| Formula | Space group | Functional | Remark | Mixing energy relative to Au₃Cu₂ and Ag₃Cu₂ in the C2/m structure [meV/atom] |
|---|---|---|---|---|
| AgAu₂Cu₂ | C2/m, no. 12 | rev-vdW-DF2 | doubtful: it includes the strain energy of another functional's geometry | -25.70 |